Simulation summary

α-cristobalite SiO2(101) with 4.9 single silanols per nm², band of the Si-O stretch of OH bonded to Si (mixed with the torsion of OH bonded to Si; motion of the slab's own bonds; 2 modes per cell) at the reacting site after the step O-H* + Hf(NEtMe)4 → O-Hf(NEtMe)3* + HNEtMe, 1.6 nm² cell by r2SCAN+rVV10 (remark: the product may have lower forms) → average length of the stretching bonds 1.607 Å, Cartesian IFC between the bonded atoms in the bond direction 28.6 eV/Å², relative weight of the specified vibration in the band 38 %